First-principles data

## orthorhombic CaYPtSi3 (Imm2, #44)
r2SCAN meta-GGA results
remark: metallic, and in good metals electrons carry most of the heat
ratio of bulk to shear moduli (K/G): 2.21
longitudinal elastic wave velocity (vl): 5.26 km/s
sound velocity vT (shear mode): 2.79 km/s
average sound velocity: 3.12 km/s
Debye temperature (ΘD): 344 K
minimum phonon thermal conductivity: 0.83 W/(m·K)

## BaAg2GeS4 (I222)
r2SCAN meta-GGA results
hole effective mass along a: 0.41 m0
hole effective mass along b: 0.44 m0
hole eff. mass (c direction): 0.73 m0

## tetragonal La2Rh4IrSb3 (P-4m2, #115)
r2SCAN meta-GGA results
Fermi-level density of states g(EF) in the presence of SOC: 0.74 per eV per atom

## monoclinic Sc3BiAsO (P2_1/m, #11)
r2SCAN meta-GGA results
average net Bader charge per Sc atom: 1.68 e
average net Bader charge per Bi atom: -1.72 e
average net Bader charge per As atom: -1.92 e
average net Bader charge per O atom: -1.40 e

## monoclinic NaBi(SO4)2 (P2_1/m, #11)
r2SCAN meta-GGA results
convex hull distance ΔE_hull: 0.0 meV per atom
atomization energy per atom: 4.31 eV/atom
density: 4.44 g cm⁻³
SOC-corrected formation energy: -1.593 eV/atom

## CsHSO4 (P21/c)
HSE06 hybrid DFT results
calculated energy band gap: 7.45 eV

## Ba2PtAuN (P4/mmm)
r2SCAN+rVV10 results
N quadrupolar coupling magnitude: 0.222 MHz
max. NQR freq. (N): 0.167 MHz

## rhombohedral In6WO12 (R-3, #148)
GW (G0W0 from r2SCAN) results
calculated energy band gap: 3.75 eV

## monoclinic La2ZnSe4 (P2_1/m, #11)
r2SCAN+rVV10 results
shortest Zn–Se bond length: 2.40 Å
shortest La–Se bond length: 2.95 Å

## monoclinic Ti4RhIr (C2/m, #12)
r2SCAN meta-GGA results
volume-normalized absorption cross section of a small nanosphere in water (400–700 nm): 11 μm²/μm³
volume-normalized absorption cross section of a small nanosphere in water (700–1350 nm): 3.7 μm²/μm³

## rhombohedral Tl3CaIn3I8 (R-3m, #166)
r2SCAN+rVV10 results
heat of formation: -0.82 eV/atom

## tetragonal PrRh2Ge2 (I4/mmm, #139)
r2SCAN meta-GGA results
germanium 4p occupation number per atom: 2.8
band center ε_4p − EF of occupied Ge states: -3.73 eV

## trigonal KCaUBr6 (P-31c, #163)
r2SCAN+U results
potassium 3p occupation number per atom: 6.0
mean energy of the filled potassium 3p states measured from the valence band edge: -14.09 eV
uranium 6d occupation number per atom: 1.7
uranium 5f occupation number per atom: 3.2
mean energy of the filled uranium 5f states measured from the valence band edge: -0.08 eV
bromine 4p occupation number per atom: 5.5

## monoclinic La4SnAsSe2 (P2/m, #10)
r2SCAN+rVV10 results
lanthanum 5d occupation number per atom: 2.0
lanthanum 4f occupation number per atom: 0.2
band center ε_4f − EF of occupied La states: -2.02 eV
tin 5s occupation number per atom: 1.3
band center ε_5s − EF of occupied Sn states: -6.83 eV
tin 5p occupation number per atom: 2.9

## PdTeO4 (Pbcn)
r2SCAN meta-GGA results
stiffness coefficient c44: 74.9 GPa
stiffness coefficient c55: 79.6 GPa
stiffness coefficient c66: 118 GPa

## monoclinic CsCeS2Cl (P2_1/m, #11)
r2SCAN+rVV10 shifted to the HSE06 gap results
calculated E_onset − Eg: 0.27 eV
photon energy hν at the 10 per micron onset of direct absorption: 2.67 eV
α at 589 nm (direct transitions only): 0.00 per μm
ideal solar cell efficiency for a 0.5 μm thick absorber with direct absorption only: 9.8 %